Simulation summary

a sodium lithium carbonate(001) slab (No. 1) (outermost layer Li, subsurface Li and O, from the bulk band edges) was studied in r2SCAN, where its E_vac − E_VBM equals 5.4 eV.